Computed values

Crystal & Space group & System & Theory & Mean radial displacement of the defect's first coordination shell (positive outward) [Å] & Maximum host-atom displacement [Å] \\
\hline
TiMnO4 & Cccm & neutral Ti-on-Mn antisite, 36-atom cell & r2SCAN meta-GGA & 0.053 & 0.166 \\
Cu2CdGeS4 & I-42m & neutral Cu-on-Cd antisite, 32-atom cell & r2SCAN meta-GGA & -0.184 & 0.188 \\
CdHg$_4$Mg$_2$Te$_7$ & R3m & neutral Hg-site vacancy (V$_\text{Hg}$) (site 4 of 4), 42-atom cell & r2SCAN meta-GGA & -0.233 & 0.245 \\
Zr2O & P312 & neutral Zr vacancy (site 1 of 2), 36-atom cell & r2SCAN meta-GGA & 0.103 & 0.162 \\
FeIr5 & Cmmm & neutral Ir vacancy (site 2 of 3), 48-atom cell & r2SCAN meta-GGA & -0.032 & 0.060 \\
HfMnPd$_6$ & P4/mmm & neutral Mn-site vacancy (V$_\text{Mn}$), 32-atom cell & r2SCAN meta-GGA & 0.001 & 0.016 \\
Bi$_6$In$_8$Mg & R$\bar{3}$ & neutral In-site vacancy (V$_\text{In}$) (11-fold site), 30-atom cell & r2SCAN meta-GGA & -0.066 & 0.247 \\
AlGa$_3$P$_3$Sb & Pmm2 & neutral Al antisite on the Sb site (Al$_\text{Sb}$), 32-atom cell & r2SCAN meta-GGA & -0.090 & 0.211 \\